Formula & Symmetry & Case & lab value & Functional & Remark & Result \\
\hline
wurtzite magnesium oxide & P6_3mc & on the lattice of ZnO & - & GGA-PBEsol & - & direction-averaged hole mass mh (harmonic mean) 1.043 mₑ \\
Cd4Te3Se & P-43m & +1.8% shear strain between [001] and [110] & - & DFT-LDA & - & direction-averaged hole mass mh (harmonic mean) 0.116 mₑ \\
trigonal ZnPbSb4O12 & P-31m & - & - & GGA-PBEsol & - & direction-averaged hole mass mh (harmonic mean) 1.414 mₑ \\
trigonal GeBi3SbTe7 & P3m1 & - & - & GGA-PBE & - & direction-averaged hole mass mh (harmonic mean) 0.080 mₑ \\
CaCN2 & R-3m & +2.4% uniaxial strain along [11-20] & - & GGA-PBE & - & direction-averaged hole mass mh (harmonic mean) 0.881 mₑ; ΔE vs. the undeformed cell 1.825 meV/atom; applied uniaxial stress (σ > 0 for tension) 1.748 GPa \\
rhombohedral rubidium hexafluoroarsenate (RbAsF6) & R-3 & -2.4% uniaxial strain along [0001] & - & PBE+D3 & doubtful: this method may have relaxed the cell to another structure than the given one & direction-averaged hole mass mh (harmonic mean) 4.149 mₑ; ΔE vs. the undeformed cell 1.022 meV/atom; applied uniaxial stress (σ > 0 for tension) -0.911 GPa \\
rhombohedral In2Sc2YN5 & R3m & -1.5% biaxial strain in the (0001) plane & - & GGA-PBE & - & direction-averaged hole mass mh (harmonic mean) 0.423 mₑ; ΔE vs. the undeformed cell 7.520 meV/atom; average in-plane stress (tensile positive) -6.316 GPa \\
cubic BTO & Pm-3m & +1.8% shear strain between [110] and [001] & - & mBJ & - & direction-averaged hole mass mh (harmonic mean) 1.327 mₑ \\
trigonal Zn2CdMg3O6 & P3m1 & +0.5% uniaxial strain along [11-20] & - & GGA-PBE & - & direction-averaged hole mass mh (harmonic mean) 0.826 mₑ; ΔE vs. the undeformed cell 0.086 meV/atom; applied uniaxial stress (σ > 0 for tension) 0.531 GPa \\
rhombohedral Ca2F3Cl & R3m & - & - & GGA-PBE & doubtful & direction-averaged hole mass mh (harmonic mean) 2.025 mₑ \\
monoclinic TiSi2O6 & C2 & - & - & GGA-PBE & - & direction-averaged hole mass mh (harmonic mean) 2.675 mₑ \\
orthorhombic AlGaIn2As4 & Pmm2 & -0.8% biaxial strain in the (100) plane & - & PBE+D4 & - & direction-averaged hole mass mh (harmonic mean) 0.063 mₑ; ΔE vs. the undeformed cell 1.308 meV/atom; average in-plane stress (tensile positive) -1.008 GPa \\
KF & Fm-3m & +2% uniaxial strain along [001] & - & PBE+D3(BJ) & doubtful & direction-averaged hole mass mh (harmonic mean) 2.795 mₑ \\
half-Heusler PtHfGe & - & - & - & r²SCAN & - & direction-averaged hole mass mh (harmonic mean) 0.311 mₑ \\
Al2PCl & P-6m2 & - & - & GGA-PBE & - & direction-averaged hole mass mh (harmonic mean) 0.802 mₑ \\
GeWO5 & I4mm & - & - & DFT-LDA & doubtful & direction-averaged hole mass mh (harmonic mean) 1.457 mₑ \\
orthorhombic disilicon dinitride oxide (Si2N2O) & Cmc2_1 & +3% biaxial strain in the (010) plane & - & r²SCAN & - & direction-averaged hole mass mh (harmonic mean) 1.931 mₑ \\
10H-silicon carbide & P3m1 & at 15 GPa & SiC (α, P63mc) at ambient pressure: hole mass 1 m_e (weighted average) & GFN1-xTB (tight binding) & - & direction-averaged hole mass mh (harmonic mean) 1.075 mₑ \\
rhombohedral In2Cs2Br3F3 & R3m & - & - & WC & - & direction-averaged hole mass mh (harmonic mean) 1.259 mₑ \\
rhombohedral TiZr4O10 & R-3m & - & - & r²SCAN & - & direction-averaged hole mass mh (harmonic mean) 0.874 mₑ \\
trigonal Zn2CdMg3Te6 & P3m1 & - & - & GGA-PBEsol & - & direction-averaged hole mass mh (harmonic mean) 0.331 mₑ; polycrystalline shear modulus in the Voigt-Reuss-Hill approximation 14.30 GPa; E_Hill 38.41 GPa; elastic constant C11 60.60 GPa; elastic constant C12 32.37 GPa \\
wurtzite cadmium sulphide & P6_3mc & on the lattice of HgS & unstrained CdS (wurtzite, P63mc): hole mass 0.8 m_e & DFT-LDA & - & direction-averaged hole mass mh (harmonic mean) 0.275 mₑ \\
trigonal GeSi3 & P3m1 & - & - & DFT-LDA & doubtful: the gap is so narrow that the bands may be inverted & direction-averaged hole mass mh (harmonic mean) 0.207 mₑ \\
orthorhombic GeSc2SeTe3 & Imm2 & - & - & GGA-PBEsol & doubtful: the gap is so narrow that the bands may be inverted & direction-averaged hole mass mh (harmonic mean) 0.409 mₑ \\